Calculated properties

According to DFT-PBEsol, As_{i} in zinc-blende BP (charge state +1) (remark: from a small supercell, whose images affect the defect strongly) has a distance from As to B (the nearest B) of 1.94 Å, a stretching force constant between As and B (the nearest B) of 14.6 eV/Å², a distance from As to P (the nearest P) of 2.13 Å, a stretching force constant between As and P (the nearest P) of 17.9 eV/Å², a distance from As to B (the 2nd to 3rd nearest B) of 2.20 Å and a stretching force constant between As and B (the 2nd to 3rd nearest B) of 4.6 eV/Å².